B3LYP-D4/C-PCM with no outer waters gives [Hf(C8H4O4)(OH)2(H2O)3] in aqueous solution (distorted pentagonal bipyramidal, singlet, ligand bound by 2 carboxyl O; ligand, in any protonation state: phthalate) a shortest bond length from Hf to the ligand's carboxyl O of 2.135 Å, a longest bond length from Hf to the ligand's carboxyl O of 2.170 Å, a shortest bond length from Hf to hydroxide of 2.000 Å, a longest bond length from Hf to hydroxide of 2.040 Å, a shortest bond length from Hf to water of 2.308 Å and a longest bond length from Hf to water of 2.345 Å.